BaSrOTe in #123 by DFT (PBE) → electron band mass 0.32 m0